Calculations on Be on Si's site next to interstitial H in 4H-SiC in P63mc (4H polytype, charge -1, nearly C3v symmetry) with RPBE at r²SCAN's lattice yield a bond length H-C (at the defect) of 1.082 Å and a bond length Be-H (at the defect) of 1.559 Å.